Calculated properties

Formula	System	Theory	Remark	net atoms-in-molecules (Bader) charge on the adsorbate [e]	ΔΦ [eV]
MoO₂Cl₂ on clean IrO₂(110)	molecular adsorption, coverage 0.83 nm⁻²	r2SCAN+rVV10	the thin slab distorts; at best metastable, as a reacted form is lower in r2SCAN+rVV10	-0.19	-0.71